DFT results

crystal	symmetry	system	theory	remark	result
bare wurtzite ZnO(10-10)	-	Hf atom (in Cl2Hf; bonded to 2 Cl, and to 4 O of the surface) of the adsorbed product of the step HfCl3* → HfCl2* + Cl* (earlier: HfCl4 dissociates at its bond to Cl), coverage 0.75 per nm²	HSE06 ΔSCF on r2SCAN+rVV10 geometries	not checked against measurements; the product may have lower forms; less sure for a transition metal in a compound	core-level Hf 4f7/2 binding-energy shift (relative to Hf bonded to 4 Cl in gaseous HfCl4) -2.36 eV
the gas-phase reaction Hf(CH2tBu)(NMe2)3 → Hf(NMe2)3 + CH2tBu	-	-	a collision-limit estimate on ωB97M-V//PBE0-D3(BJ)	not checked against measurements	log10 of an upper bound on the high-pressure rate constant in s⁻¹ (200 °C) -15.8; log10 of an upper bound on the high-pressure rate constant in s⁻¹ (300 °C) -9.5; log10 of an upper bound on the high-pressure rate constant in s⁻¹ (400 °C) -5.0
β-Si3N4(0001) with 6.0 OH and 6.0 NH per nm², carrying the product of O-H* + Ru(tmm)(CO)3 → O-Ru(CO)3(tmm·H)*	-	reaction Ru(CO)3(tmm·H)* + H2 → RuH(CO)3(tmm·H)* + H* (with that H on an atom that held the fragment), 1.50 nm² cell, gas at 10 Pa	transition-state theory on rev-vdW-DF2//r2SCAN+rVV10	not checked against measurements; the slab has a lower form; with estimated vibrations	log10 of the rate constant of the reaction from the adsorbed state in s⁻¹ (250 °C) 5.7
the gas-phase reaction Al(N(CH3)2)2Cp → Al(N(CH3)2)2 + Cp	-	-	rev-vdW-DF2//PBE0-D3(BJ)	not checked against measurements	reaction enthalpy at 298 K 292.7 kJ/mol
amorphous In-Ga-Zn oxide (In:Ga:Zn = 1:2:1)	-	H atom (of a hydroxyl; nearest O at 0.978 and 2.04 Å; its O has Ga at 2.07 Å (which has 5 O), In at 2.23 Å (6 O), In at 2.25 Å (5 O)) at interstitial H (charge +1; as a hydroxyl; nearest metals Ga at 2.5 Å, In at 2.7 Å, Zn at 2.7 Å, In at 2.9 Å and Ga at 2.9 Å)	r²SCAN	such values missed their lab check, which had only other elements; a learned potential made the glass	quadrupole coupling C_Q of ²H 0.257 MHz; field-gradient asymmetry η 0.05
polar orthorhombic (Pca21) ZrO2 with Fe on 6.25% of the cation sites and compensating vacancies on 1.56% of the O sites	-	zero stress, one Zr30Fe2O63 SQS supercell, coherent switching, oxygen moving across the cation planes, Pbcm pathway	LDA	not checked against measurements	switching barrier 113.3 meV per formula unit; energy of the reversed state relative to the start, with the dopants left in place 4.8 meV per formula unit; spontaneous polarization (half the charge switched along c) 67.3 μC/cm²
the aqueous cleavage of the Si-O bond of Si(OH)3-OSi(OH)3 (a cluster model of SiO2) by F⁻	-	3 further explicit waters, etchant at 1 mol/L, associative path	DLPNO-CCSD(T)/CBS//B3LYP-D4 plus ωB97M-V/SMD solvation	this method missed its lab check	Gibbs energy of the reactant complex relative to the separated reactants (25 °C) -0.2 kJ/mol; Gibbs energy of the first transition state relative to the separated reactants (Si-F forms, 25 °C) 27.8 kJ/mol; Gibbs energy of the intermediate relative to the separated reactants (adduct, 25 °C) 10.5 kJ/mol; Gibbs energy of the second transition state relative to the separated reactants (Si-O breaks, 25 °C) 52.6 kJ/mol; Gibbs energy of the product complex relative to the separated reactants (25 °C) 24.7 kJ/mol
monoclinic HfO2	P2_1/c	copper atom occupying a hafnium lattice site, charge 0, spin 1/2, about C1 symmetry, nucleus: Hf with 7 O at 2.04 to 2.25 Å, 3.49 Å from the atom with the most spin	r2SCAN on HSE06 geometries	hardly checked against measurements for such a metal; a lower, rearranged state exists; the isotropic part lacks core polarization	isotropic ¹⁷⁷Hf hyperfine coupling a -6.64 MHz; axial ¹⁷⁷Hf hyperfine coupling b (A∥ = a + 2b) 0.35 MHz
gas-phase reaction Sn(NCO)4 → Sn(NCO)3 + NCO	-	-	a collision-limit estimate on ωB97M-V//PBE0-D3(BJ)	not checked against measurements	log10 of an upper bound on the high-pressure rate constant in s⁻¹ (200 °C) -20.4; log10 of an upper bound on the high-pressure rate constant in s⁻¹ (300 °C) -13.7; log10 of an upper bound on the high-pressure rate constant in s⁻¹ (400 °C) -9.0
aqueous half-reaction [MoF3(OH)(H2O)2] + H⁺ + e⁻ ⇌ [MoF3(H2O)3]	-	-	PBE0-D3(BJ)/SMD//B3LYP-D4 with no outer waters	the same calculation in ωB97M-V/SMD missed its lab check; the method's mean absolute error on like measurements is 0.38 V	standard reduction potential vs SHE -0.14 V
Ga1 P1	F-43m	Se substituting for P at the (110) antiphase boundary, after a lateral shift from the ideal structure, charge state +1	r2SCAN (VASP)	not checked against measurements	segregation energy (on the site nearest the fault plane, negative if bound) 0.528 eV; segregation energy (on the lowest site near the fault, negative if bound) -0.008 eV
Ta substituting for Rh at the Σ3 (112)[1-10] symmetric tilt grain boundary in CsCl-type RhAl	-	substituting on the most compressed Rh site, one solute atom per 0.87 nm²	r²SCAN	not checked against measurements	segregation energy from a substitutional site in bulk RhAl (negative if bound) -0.09 eV